{"formula": "trigonal Ti3MoGa2C2", "sg": "P3m1, No. 156", "xc": "r2SCAN", "average Bader charge of Ti [e]": 1.51, "average Bader charge of Mo [e]": 0.84, "average Bader charge of Ga [e]": -0.78, "average Bader charge of C [e]": -1.90}